Computed values

[r2SCAN] GaAs (space group F-43m), Ge on Ga's site at the As core of the 90° Shockley partial, Burgers vector 1/6⟨112⟩, line along ⟨110⟩, glide plane (111), core structure: glide set, with the double-period reconstruction, one defect per 16.0 Å of line: dNN(Ge), bulk, q = +1 = 2.46 Å, net charge on the germanium atom from Löwdin population analysis, for the bulk defect with total charge +1 = 0.25 e